crystal, space group, case, functional, remark, result
Al6AsP2Sb3, Cm, -0.8% uniaxial strain along [001], DFT-PBE, -, "hole mass (harmonic mean over directions) 0.214 m_e; energy relative to the unstrained cell 0.452 meV/atom; uniaxial stress, positive in tension -0.725 GPa"
MgPb3O4, No. 107, +0.75% biaxial strain in the (001) plane, DFT (LDA), doubtful, hole mass (harmonic mean over directions) 2.437 m_e
Mg4Zn3O7, No. 160, -, DFT-PBEsol, -, hole mass (harmonic mean over directions) 1.211 m_e; energy relative to the R-3m order with 43% unlike pairs 1.321 meV/atom
NaLi2F3, No. 139, -, DFT-PBE, doubtful, hole mass (harmonic mean over directions) 2.362 m_e